Computed values

bare MgO(100) surface, reaction MgCl2(THF)* + 2 H* (on O) → Mg vacancy holding 2 H + MgCl2(THF)(g) at a top Mg atom (originally bonded to 5 O), A = 1.41 nm² per surface cell by ωB97M-V//r²SCAN+rVV10 (remark: not checked against measurements; a state may be metastable) → desorption energy of the etch product 3.23 eV